Crystal, Space group, Case, Method, Remark, Result
MgZnIn4N4F4, F-43m, -, r²SCAN, doubtful, electronic DOS in a window of about ±0.4 eV centered on the Fermi energy 0.165 states/eV per atom
NbMoO4, Pmn21, -, PBE, -, electronic DOS in a window of about ±0.4 eV centered on the Fermi energy 0.459 states/eV per atom
Nb3W3C5, Cm, "+1.6% biaxial strain in (001), no Poisson relaxation", PBE, -, electronic DOS in a window of about ±0.4 eV centered on the Fermi energy 0.416 states/eV per atom; strain energy 9.424 meV/atom; mean in-plane stress σ_∥ (positive = tensile) 8.570 GPa
ordered Mo0.5W0.5N, P-6m2, "P-6m2 configuration, 12% heteroatomic pairs", PBE, -, electronic DOS in a window of about ±0.4 eV centered on the Fermi energy 0.460 states/eV per atom
Hf3Nb5N8, Fmm2, -, LAK, "doubtful: the average over energy may be far from the value at the Fermi level itself, and can even change the other way", electronic DOS in a window of about ±0.4 eV centered on the Fermi energy 0.322 states/eV per atom
Mn3PtAs, P-4m2, -, TPSS, -, electronic DOS in a window of about ±0.4 eV centered on the Fermi energy 0.597 states/eV per atom; largest atomic spin magnetic moment 3.774 μB
Co2PtNi9, P4/mmm, -, PBE, -, electronic DOS in a window of about ±0.4 eV centered on the Fermi energy 1.440 states/eV per atom; spin polarization near the Fermi level -66.41 %; largest atomic spin magnetic moment 1.807 μB
SnTaSe4, P-3m1, -, PBE+D3(BJ), doubtful, electronic DOS in a window of about ±0.4 eV centered on the Fermi energy 0.553 states/eV per atom
Pb2SiN4, Cc, -, PBE, doubtful, electronic DOS in a window of about ±0.4 eV centered on the Fermi energy 0.074 states/eV per atom
ReMoO6, P4212, biaxially strained by -3% in the (100) plane, PBEsol, -, electronic DOS in a window of about ±0.4 eV centered on the Fermi energy 0.150 states/eV per atom; mean in-plane stress σ_∥ (positive = tensile) -11.67 GPa
CoPt2Ni9, P4/mmm, -, PBEsol, -, electronic DOS in a window of about ±0.4 eV centered on the Fermi energy 1.448 states/eV per atom; spin polarization near the Fermi level -56.81 %; largest atomic spin magnetic moment 1.791 μB
CaMn2P2, P-3m1, no spin, PBE, -, electronic DOS in a window of about ±0.4 eV centered on the Fermi energy 1.113 states/eV per atom
TaMo3S8, Imm2, biaxially strained by -0.75% in the (010) plane, GFN1-xTB (tight binding), doubtful: it relaxed to a cell whose proportions differ from the given one's by over 8%, electronic DOS in a window of about ±0.4 eV centered on the Fermi energy 0.333 states/eV per atom; strain energy 1.087 meV/atom; mean in-plane stress σ_∥ (positive = tensile) -1.479 GPa
NaSn2, Fd-3m, -, PW91, doubtful, electronic DOS in a window of about ±0.4 eV centered on the Fermi energy 0.566 states/eV per atom
AgZr2, Cmmm, -, PBE, -, electronic DOS in a window of about ±0.4 eV centered on the Fermi energy 1.382 states/eV per atom; E − E(I4/mmm ordering) 163.5 meV/atom
Co4B3, C2/c, -, revTPSS, -, electronic DOS in a window of about ±0.4 eV centered on the Fermi energy 0.945 states/eV per atom; spin polarization near the Fermi level -29.13 %; largest atomic spin magnetic moment 0.380 μB
YInGaAs3, C2/m, -, PBEsol, -, electronic DOS in a window of about ±0.4 eV centered on the Fermi energy 0.388 states/eV per atom
epsilon-AuSn2, -, -, PBE, -, electronic DOS in a window of about ±0.4 eV centered on the Fermi energy 0.395 states/eV per atom
SnZr2WS8, P3m1, -, LDA, -, electronic DOS in a window of about ±0.4 eV centered on the Fermi energy 0.217 states/eV per atom
Ga3Te2S, P3m1, P3m1 order with 33% unlike pairs, LDA, doubtful: a label or description may not fit the structure that was computed, electronic DOS in a window of about ±0.4 eV centered on the Fermi energy 0.418 states/eV per atom
Ti6AlSiC4, P-6m2, +1% biaxial strain in the (0001) plane, r²SCAN, "doubtful: the average over energy may be far from the value at the Fermi level itself, and can even change the other way", electronic DOS in a window of about ±0.4 eV centered on the Fermi energy 0.296 states/eV per atom
SnSTe, F-43m, on the lattice of ReSTe, PBE, doubtful, electronic DOS in a window of about ±0.4 eV centered on the Fermi energy 0.327 states/eV per atom
Mo3AlC2, P63/mmc, "+2.4% biaxial strain in the (0001) plane, other dimensions held", AM05, -, electronic DOS in a window of about ±0.4 eV centered on the Fermi energy 0.743 states/eV per atom
Hf6O, P-31c, -, PBEsol, -, electronic DOS in a window of about ±0.4 eV centered on the Fermi energy 0.601 states/eV per atom